Computed values

ZrO₂ in the polar orthorhombic Pca2_1 phase, (001) film, biaxial in-plane strain of +2% / r2SCAN+rVV10 / mean Born effective charge on Zr atoms 5.37 e / mean Born effective charge on O atoms -2.69 e
polar Pca2₁ ZrO₂ with anion-site N at 3.12% and charge-compensating O vacancies at 1.56% of the O sites, (111) film under -2% biaxial epitaxial strain, Zr₃₂O₆₁N₂ cell / r2SCAN+rVV10 / mean Born effective charge on Zr atoms 5.34 e / mean Born effective charge on O atoms -2.69 e / mean Born effective charge on N atoms -3.22 e
polar orthorhombic (Pca21) ZrO2 with N on 1.56% of the anion sites and F on 1.56% of the anion sites, unstrained Zr₃₂O₆₂NF supercell / r2SCAN+rVV10 / mean Born effective charge on Zr atoms 5.36 e / mean Born effective charge on O atoms -2.69 e / mean Born effective charge on N atoms -3.26 e / mean Born effective charge on F atoms -1.62 e
tetragonal (P42/nmc) HfO2 with Zr on 75% of the cation sites, with the dopants filling adjacent cation planes in turn, normal to the polar phase's c axis, stress-free, Zr24Hf8O64 cell / r2SCAN+rVV10 / mean Born effective charge on Zr atoms 5.42 e / mean Born effective charge on Hf atoms 5.36 e / mean Born effective charge on O atoms -2.70 e
defective monoclinic ZrO₂ (P21/c) containing non-charge-compensated O vacancies, 1.56% of O sites, constrained to polar-phase (111) (ε_biaxial = +2%), own most stable orientation, Zr₃₂O₆₃ per cell / r2SCAN+rVV10 / mean Born effective charge on Zr atoms 5.28 e / mean Born effective charge on O atoms -2.68 e
tetragonal (P42/nmc) HfO2 with Zr on 50% of the cation sites, stress-free, one quasi-random Hf16Zr16O64 cell / r2SCAN+rVV10 / mean Born effective charge on Zr atoms 5.40 e / mean Born effective charge on Hf atoms 5.32 e / mean Born effective charge on O atoms -2.68 e
P42/nmc ZrO₂ containing 6.25% uncompensated V_O per O site, unstrained Zr₃₂O₆₀ supercell / r2SCAN+rVV10 / mean Born effective charge on Zr atoms 5.24 e / mean Born effective charge on O atoms -2.79 e
tetragonal (P42/nmc) HfO₂ with Zr on 50% of the cation sites, the dopants occupying adjacent cation planes in turn, normal to the b axis of the polar phase, unstrained Hf₁₆Zr₁₆O₆₄ supercell / r2SCAN+rVV10 / mean Born effective charge on Zr atoms 5.39 e / mean Born effective charge on Hf atoms 5.34 e / mean Born effective charge on O atoms -2.68 e